Within r2SCAN meta-GGA, NiRu3Al4 [Pmmm] is found to have a volume of 12.9 Å3/atom.

Ta4In [C2/m] was studied in r2SCAN meta-GGA, where its ρλ product along the least favorable axis equals 18.1 ×10⁻¹⁶ Ω m².

MnTi5Te10 [P-1] was studied in r2SCAN+rVV10, where its net magnetization equals 0.17 μB/atom.

Sr2BiIrO6 [R-3] was studied in r2SCAN meta-GGA, where its CBM effective mass equals 6.60 m_0.

Within r2SCAN meta-GGA, LaZrCo10 [Pmmm] is found to have a NN Co–Co separation of 2.36 Å, a nearest-neighbour Zr–Co distance of 2.70 Å and a nearest-neighbour La–Co distance of 2.93 Å.

Ca2Pt4CuGa3 [P-4m2] was studied in r2SCAN meta-GGA, where its volume-specific absorption cross-section σ_abs/V of a small sphere in H₂O (400–700 nm) equals 22 μm²/μm³ and its volume-specific absorption cross-section σ_abs/V of a small sphere in H₂O (700–1350 nm) equals 4.8 μm²/μm³.

DyHIBr [R3m] was studied in HSE06 hybrid DFT (remark: 4f levels left out), where its computed lowest direct bandgap equals 4.29 eV, its computed band gap with SOC equals 3.83 eV and its computed minimum direct band gap with spin-orbit coupling equals 4.03 eV.

Within r2SCAN meta-GGA, CaPtZn2Ge [Imm2] is found to have a Ge 4p PDOS per atom integrated over occupied states of 3.8 and a mean energy of the filled germanium 4p states measured from the Fermi level of -3.18 eV.